Calculated properties

When Fe on Si's site in Si2N2O (Cmc21) (net spin 5 μB at charge -1 and 4 μB at charge -2) is calculated with DFT-r2SCAN, the mass-weighted displacement ΔQ between the charge states (-1/-2) is 1.43 amu^½ Å and the largest displacement of an atom between the charge states (-1/-2) is 0.19 Å.